When Cd<sub>2</sub>GaLiO<sub>4</sub> (I-42m) is calculated with r²SCAN, the minimum optical phonon frequency ω<sub>min</sub> at the Γ point (imaginary modes negative) is 108.2 cm⁻¹.
We ran PBEsol+D3 on AsGaNa (C2/m) and found that its minimum optical phonon frequency ω<sub>min</sub> at the Γ point (imaginary modes negative) is 72.73 cm⁻¹.
We ran SevenNet-l3i5 (machine-learned potential) on AsCaLi (P4/nmm) (remark: doubtful: it relaxed to a cell whose proportions differ from the given one's by over 8%) and found that its minimum optical phonon frequency ω<sub>min</sub> at the Γ point (imaginary modes negative) is -133.4 cm⁻¹.
We ran HSE06 on AuC<sub>2</sub>Sc (Amm2) and found that its minimum optical phonon frequency ω<sub>min</sub> at the Γ point (imaginary modes negative) is 72.60 cm⁻¹.
When A15 V3Ga (Pm-3n) (+1.5% biaxial strain in the (001) plane) is calculated with PBEsol, the minimum optical phonon frequency ω<sub>min</sub> at the Γ point (imaginary modes negative) is 44.57 cm⁻¹.
We ran r²SCAN on Cu<sub>2</sub>GeSe<sub>2</sub>Te (Imm2) and found that its minimum optical phonon frequency ω<sub>min</sub> at the Γ point (imaginary modes negative) is 53.17 cm⁻¹, its directionally averaged lattice thermal conductivity κ<sub>L</sub> at 300 K is 5.805 W/m-K and its average lattice thermal conductivity of the isotopically pure crystal at 300 K is 5.884 W/m-K.
When α-As2Te3 (C2/m) (+1% biaxial strain in the (001) plane) is calculated with HSE06+D3, the minimum optical phonon frequency ω<sub>min</sub> at the Γ point (imaginary modes negative) is 38.05 cm⁻¹.
When Be<sub>2</sub>CdSe<sub>4</sub>Zn (P3m1) is calculated with r²SCAN, the minimum optical phonon frequency ω<sub>min</sub> at the Γ point (imaginary modes negative) is 34.38 cm⁻¹, the mean high-frequency relative permittivity is 6.018 and the mean long-wavelength refractive index is 2.453.
When Mo<sub>2</sub>SiSn<sub>3</sub> (Fmm2) is calculated with HSE06, the minimum optical phonon frequency ω<sub>min</sub> at the Γ point (imaginary modes negative) is 114.8 cm⁻¹.
We ran r²SCAN on K2AgYI6 (R3) and found that its minimum optical phonon frequency ω<sub>min</sub> at the Γ point (imaginary modes negative) is 27.72 cm⁻¹, its mean high-frequency relative permittivity is 3.812, its mean long-wavelength refractive index is 1.952 and its optical birefringence (extraordinary minus ordinary) is 0.006.
When GaSiSrZn<sub>2</sub> (I4mm) is calculated with PBEsol, the minimum optical phonon frequency ω<sub>min</sub> at the Γ point (imaginary modes negative) is 80.69 cm⁻¹.
When Br<sub>4</sub>Cs<sub>2</sub>InNa (P2/m) is calculated with r²SCAN, the minimum optical phonon frequency ω<sub>min</sub> at the Γ point (imaginary modes negative) is 16.67 cm⁻¹.
When Br<sub>4</sub>HgLi<sub>2</sub> (I-42m) is calculated with r²SCAN+D4, the minimum optical phonon frequency ω<sub>min</sub> at the Γ point (imaginary modes negative) is 44.32 cm⁻¹, the mean high-frequency relative permittivity is 3.369, the mean long-wavelength refractive index is 1.835 and the optical birefringence (extraordinary minus ordinary) is 0.008.
When AgSbSn<sub>2</sub> (P4/mmm) is calculated with PET-MAD-S 1.6 (machine-learned potential) (remark: doubtful: it relaxed to a cell whose proportions differ from the given one's by over 8%), the minimum optical phonon frequency ω<sub>min</sub> at the Γ point (imaginary modes negative) is -45.22 cm⁻¹.
When LiIn2SbTe2 (I-4m2) (-0.75% biaxial strain in the (110) plane) is calculated with PET-OMAD-S (machine-learned potential), the minimum optical phonon frequency ω<sub>min</sub> at the Γ point (imaginary modes negative) is 36.82 cm⁻¹.
When Al<sub>2</sub>PSb (Pmc2<sub>1</sub>) (uniaxial strain ∥ [001]: +1.2%) is calculated with r²SCAN+D3(BJ)-ATM, the minimum optical phonon frequency ω<sub>min</sub> at the Γ point (imaginary modes negative) is 58.54 cm⁻¹.
When As<sub>3</sub>Ga<sub>4</sub>Sb (P3m1) is calculated with r²SCAN, the minimum optical phonon frequency ω<sub>min</sub> at the Γ point (imaginary modes negative) is 42.87 cm⁻¹, the directionally averaged lattice thermal conductivity κ<sub>L</sub> at 300 K is 23.80 W/m-K, the lattice contribution to the thermal conductivity normal to the c axis at 300 K is 26.47 W/m-K, the lattice thermal conductivity in the c direction at 300 K is 18.48 W/m-K and the average lattice thermal conductivity of the isotopically pure crystal at 300 K is 24.35 W/m-K.
We ran r²SCAN on AuBaLaO<sub>4</sub> (I4mm) (fixed BaLaCuO<sub>4</sub> cell) and found that its minimum optical phonon frequency ω<sub>min</sub> at the Γ point (imaginary modes negative) is 71.30 cm⁻¹.
We ran HSE06 on GeSi<sub>2</sub>Ti<sub>2</sub>V (Cmmm) and found that its minimum optical phonon frequency ω<sub>min</sub> at the Γ point (imaginary modes negative) is 52.20 cm⁻¹.
When zirconium monosulfide (I4<sub>1</sub>md) is calculated with GFN1-xTB (tight binding), the minimum optical phonon frequency ω<sub>min</sub> at the Γ point (imaginary modes negative) is 85.54 cm⁻¹.
We ran r²SCAN+D3(BJ) on fluorine (Fmmm) (external pressure of 2 GPa) and found that its minimum optical phonon frequency ω<sub>min</sub> at the Γ point (imaginary modes negative) is -81.04 cm⁻¹.
We ran GFN1-xTB (tight binding) on AlAs<sub>3</sub>Ga<sub>2</sub> (P3m1) and found that its minimum optical phonon frequency ω<sub>min</sub> at the Γ point (imaginary modes negative) is 31.38 cm⁻¹.
We ran MACE-MPA-0 (machine-learned potential) on CGe<sub>3</sub> (R-3m) and found that its minimum optical phonon frequency ω<sub>min</sub> at the Γ point (imaginary modes negative) is 28.81 cm⁻¹.
We ran r²SCAN on perovskite magnesium metagermanate and found that its minimum optical phonon frequency ω<sub>min</sub> at the Γ point (imaginary modes negative) is -33.46 cm⁻¹.